| Crystal | Symmetry | Case | Functional | Remark | Result |
|---|---|---|---|---|---|
| InAl5Sb6 | #157 | +2.4% biaxial strain in the (10-10) plane, other dimensions held | GLLB-SC | - | hole effective mass (harmonic mean over directions) 0.182 mₑ |
| GdB3O6 | #15 | - | DFT (PBEsol) | - | hole effective mass (harmonic mean over directions) 2.017 mₑ; maximum local spin moment 6.796 Bohr magnetons |
| CdPbSSe | Cm | - | DFT (PBE) | - | hole effective mass (harmonic mean over directions) 0.713 mₑ |
| Li2TaVO6 | #146 | +3% uniaxial strain along [0001] | optB88-vdW | - | hole effective mass (harmonic mean over directions) 2.045 mₑ; energy difference ΔE with respect to the unstrained lattice 4.423 meV per atom; stress along the uniaxial loading direction (positive for tension) 5.507 GPa |
| cubic perovskite AlBiO3 | - | - | DFT (PBEsol) | doubtful | hole effective mass (harmonic mean over directions) 1.197 mₑ |
| ordered GaSe0.75S0.25 | #156 | - | PBE+D3(BJ) | - | hole effective mass (harmonic mean over directions) 0.250 mₑ |
| tetragonal LiInO2 | - | -1.5% biaxial strain in the (001) plane | r2SCAN+rVV10 | - | hole effective mass (harmonic mean over directions) 0.871 mₑ; energy difference ΔE with respect to the unstrained lattice 4.277 meV per atom; average in-plane stress (tensile positive) -4.132 GPa |
| GeBi2Sb2Te7 | P3m1 | - | rev-vdW-DF2 | doubtful: the gap is so narrow that the bands may be inverted | hole effective mass (harmonic mean over directions) 0.059 mₑ |